| Crystal | System | Functional | Remark | Result |
|---|---|---|---|---|
| hydroxylated α-Al2O3(0001), with 15.3 bridging OH per nm² | reaction O-SiH3* + H2O → O-SiH2(OH)* + H2 (co-reactant's ligand exchange; following O-H* + SiH3(NiPr2) → O-SiH3* + HNiPr2; the grafted Si is bonded to one O of the surface), 1.37 nm² cell | transition-state theory on rev-vdW-DF2//r2SCAN+rVV10 | r2SCAN+rVV10 missed its lab check on barriers | log10 of the pseudo-first-order rate constant (s⁻¹) for reaction of a free site with the gas at 1 Torr and 100 °C -11.2; log10 of the pseudo-first-order rate constant (s⁻¹) for reaction of a free site with the gas at 1 Torr and 200 °C -8.6; log10 of the pseudo-first-order rate constant (s⁻¹) for reaction of a free site with the gas at 1 Torr and 300 °C -6.9; log10 of the pseudo-first-order rate constant (s⁻¹) for reaction of a free site with the gas at 1 Torr and 400 °C -5.8; base-10 logarithm of the forward reaction rate constant (s⁻¹) from the adsorbed complex at 100 °C -8.7; base-10 logarithm of the forward reaction rate constant (s⁻¹) from the adsorbed complex at 200 °C -4.5 |
| α-cristobalite SiO2(101) surface with a single-silanol density of 4.9 nm⁻² | reaction O-SiHMe(OEt)* + O3 → O-SiH(OEt)(OOOMe)* (oxidant's insertion; following O-H* + SiHMe(OEt)2 → O-SiHMe(OEt)* + EtOH; the grafted Si is bonded to one O of the surface), 1.63 nm² cell | transition-state theory on RPBE//r2SCAN+rVV10 | not checked against measurements; a lower path may exist; one determinant describes ozone poorly | log10 of the gas-surface reaction rate in s⁻¹ per free site at a reactant gas pressure of 1 Torr and 100 °C -12.9; log10 of the gas-surface reaction rate in s⁻¹ per free site at a reactant gas pressure of 1 Torr and 200 °C -9.8; log10 of the gas-surface reaction rate in s⁻¹ per free site at a reactant gas pressure of 1 Torr and 300 °C -7.7; log10 of the gas-surface reaction rate in s⁻¹ per free site at a reactant gas pressure of 1 Torr and 400 °C -6.3 |